{"compound": "W(110) (bare) versus the hydroxylated monoclinic ZrO2(-111) surface (4.5 bridging OH groups per nm²)", "system": "initial uptake of tetrakis(dimethylamido)hafnium after the inhibitor butanal (100 Pa; a layer with a one-molecule gap in each cell wherever it stays), precursor pressure of 10 Pa", "method": "transition-state theory on r2SCAN+rVV10 (no better than guessing on published processes)", "remark": "this method missed its lab check on sticking probabilities; first steps on ideal surfaces, not a film's selectivity; the limits are for a further step that takes 1 s or no time; this approach missed its lab check on selectivity; uptake on W(110) may be too high; uptake on ZrO2 is rough", "lower limit of the common logarithm of the W(110)-to-ZrO2 uptake-rate ratio at 150 °C": -4.1, "lower limit of the common logarithm of the W(110)-to-ZrO2 uptake-rate ratio at 250 °C": -5.4, "lower limit of the common logarithm of the W(110)-to-ZrO2 uptake-rate ratio at 350 °C": -6.2, "upper estimate of log10 of the uptake rate on W(110) relative to ZrO2 at 150 °C": -1.2, "upper estimate of log10 of the uptake rate on W(110) relative to ZrO2 at 250 °C": -3.0, "upper estimate of log10 of the uptake rate on W(110) relative to ZrO2 at 350 °C": -4.3}